DFT results

nickel at the symmetric [1̄11] tilt boundary Σ7 (321) of fcc rhodium, 1.23 solute atoms per nm²; r²SCAN (remark: this method missed its lab check); segregation energy from its most stable site in bulk Rh (negative if bound) (most stable site): -0.23 eV